First-principles data

Crystal, Space group, System, Functional, Remark, Result, measured
Tl3SiTe3, P-1, (011) slab, r²SCAN+rVV10, -, γ_surf 0.26 J/m2, -
RaGe4O9, P321, -, r²SCAN, -, volumetric mass density 5.76 g cm⁻³; E_compound − E_competing phases -42 meV/atom; cohesive energy 5.12 eV per atom, -
wurtzite GaSb, P63mc, -, r²SCAN+rVV10, -, G 35 GPa; elastic modulus (E) 86 GPa, "GaSb (F-43m): Young's modulus = 85 GPa (polycrystal, 298 K); GaSb (phase not stated): shear modulus = 34.2 GPa (isotropic average)"
Sc2Ni3Si, P63/mmc, -, r²SCAN, -, surface energy γ of the lowest-energy face in its most stable termination 1.87 J/m2; work function Φ for the most stable facet and termination 3.15 eV, -
ordered Al2CTe0.125S0.875, I-4, wavelength: 500, HSE06 with independent particles, -, ion-clamped IPA dielectric constant computed on HSE06 bands 5.90, -
Hf2VTe2, I4/mmm, "(001) slab, slab: large", r²SCAN, -, r²SCAN adsorption energy of H 0.46 eV; OOH adsorption energy (r2SCAN) 3.981 eV; atomic hydrogen adsorption energy minus OOH adsorption energy from the r²SCAN meta-GGA -3.52 eV, -
TlHfF5, P21/c, -, r²SCAN, -, position of the hole polaron level relative to the valence band edge 3.18 eV; self-trapped hole (STH) binding energy 1.37 eV; hole polaron hopping barrier 0.52 eV, -
Ag2ICl4, C2/m, -, r²SCAN+D4, -, volumetric mass density 4.07 g cm⁻³; E_compound − E_competing phases 54 meV/atom; electronic DOS g(E_F) 0.62 per eV per atom, -
CaSi7P10, P1, -, r²SCAN, -, enthalpy of formation -0.30 eV per atom, -
MoGe2, Pnma, (102) surface, r²SCAN, -, r²SCAN adsorption energy of O -0.61 eV; r²SCAN adsorption energy of N -0.66 eV; difference in adsorption energies (N minus O) at the r²SCAN level -0.052 eV, -
CuAl2-type Mn2B, -, -, r²SCAN, -, incompressibility 218 GPa, -
KSrTa2O6, P4/mmm, pair: K Sr, a learned potential, -, "lowest two-atom swap energy from a machine-learned potential (MLIP-relaxed cells, no DFT relaxation) 0.12 eV; ΔE of the lowest-energy other atomic arrangement vs. the reference crystal by machine-learning force field (minimal cells, or any cell if clearly more stable than the reference, MLFF-relaxed and not DFT-relaxed) 1 meV/atom", -
LiY(CO3)2, I-42d, -, r²SCAN, -, cell volume per atom 10.3 Å3/atom, -
Ag8Hg3FeGe4O16, Imm2, -, r²SCAN, the magnetic order is undecided, max. atomic moment 3.55 μB; spontaneous magnetization 0.11 T; magnitude of the spin polarization at the Fermi level 76 %; energy of the lowest non-ferromagnetic order relative to the ferromagnetic state -6 meV per magnetic atom, -
HfPtZn, Cmcm, neutral Zn monovacancy (V_Zn), r²SCAN, -, change in total supercell magnetisation on introducing a vacancy 0.00 μB, -
hexagonal GaN, -, Sb-for-Ga substitution (Sb_Ga), the study of a defect in HSE06 (with r²SCAN's lattice and size correction), -, "depth of the defect donor level from the conduction band edge (HSE06 hybrid functional) 0.39 eV; deepest defect energy level above the VBM or below the CBM, whichever is closer (DFT-HSE06) 0.51 eV", -